r2SCAN meta-GGA run on La4Ni6Pt2SiGe7 (I-42m) finished: crystal density = 8.730 g/cm3, avg. NN distance r_NN = 2.574 Å, lattice parameter a = 5.932 Å, unit cell dimension c = 19.83 Å, average distance d_avg from Ge to the 4 nearest atoms = 2.453 Å, average distance d_avg from Si to the 4 nearest atoms = 2.355 Å
r2SCAN meta-GGA run on monoclinic Sn4Se3S2 (Cm) finished: crystal density = 5.407 g/cm3, avg. NN distance r_NN = 2.740 Å, lattice parameter a = 12.88 Å, length of lattice vector b = 5.735 Å, unit cell dimension c = 9.115 Å, conventional unit-cell parameter β = 135.0 degrees
r2SCAN meta-GGA run on monoclinic ordered TaPbSe1.5S0.5 (Cm) finished: crystal density = 9.089 g/cm3, avg. NN distance r_NN = 2.642 Å, lattice parameter a = 37.71 Å, length of lattice vector b = 3.444 Å, unit cell dimension c = 5.957 Å, conventional unit-cell parameter β = 99.09 degrees
r2SCAN meta-GGA run on Hf3Co (Cmcm) finished: crystal density = 12.91 g/cm3, avg. NN distance r_NN = 2.557 Å, lattice parameter a = 3.221 Å, length of lattice vector b = 10.81 Å, unit cell dimension c = 8.779 Å, average distance d_avg from Hf to the 2 nearest atoms = 2.566 Å
r2SCAN meta-GGA run on RbK3Ga4H4 (Pm) finished: crystal density = 3.012 g/cm3, lattice parameter a = 7.456 Å, length of lattice vector b = 4.734 Å, unit cell dimension c = 8.135 Å, conventional unit-cell parameter β = 111.2 degrees, average distance d_avg from K to the 4 nearest atoms = 2.789 Å
r2SCAN meta-GGA run on cubic Zr4Co3NiBi4 (P-43m) finished: crystal density = 10.02 g/cm3, avg. NN distance r_NN = 2.676 Å, lattice parameter a = 6.197 Å, average distance d_avg from Ni to the 8 nearest atoms = 2.695 Å, average distance d_avg from Co to the 8 nearest atoms = 2.680 Å
r2SCAN meta-GGA run on orthorhombic FeCo4PtNi6 (Immm) finished: crystal density = 10.37 g/cm3, avg. NN distance r_NN = 2.449 Å, lattice parameter a = 3.493 Å, length of lattice vector b = 7.277 Å, unit cell dimension c = 10.57 Å, average distance d_avg from Pt to the 12 nearest atoms = 2.557 Å
DFT (PBEsol) run on Hf6MnP2 (P-62m) finished: crystal density = 12.52 g/cm3, avg. NN distance r_NN = 2.660 Å, lattice parameter a = 7.225 Å, unit cell dimension c = 3.484 Å, average distance d_avg from P to the 9 nearest atoms = 2.775 Å